Compound, Space group, Functional, Remark, ΔE_mix vs. C2/m GeAs and C2/m SnAs [meV atom⁻¹]
SnGe₂As₃, Cm, HSE06+D3(BJ), doubtful: it includes the strain energy of another functional's geometry, 15.46